{"compound": "Ta", "space_group": "Im-3m", "system": "neutral Ta vacancy, 32-atom cell", "method": "PBEsol", "D(E) averaged from about 0.4 eV below to about 0.4 eV above EF [states/eV per atom]": 1.173}